{"compound": "Cu2Sn2SrTe4", "space_group": "Cm", "method": "HSE06", "theoretical band gap [eV]": 0.62}
{"compound": "CdMg4S5", "space_group": "I-4m2", "method": "DD-r2SCANH with spin-orbit coupling", "theoretical band gap [eV]": 4.71}